Co1 Ni3 Zn1 (space group #11); DFT (r2SCAN); states at the Fermi level per eV per atom of its element (Co 3d): 1.05; states at the Fermi level per eV per atom of its element (Ni 3d): 0.95; states at the Fermi level per eV per atom of its element (Zn 3d): 0.020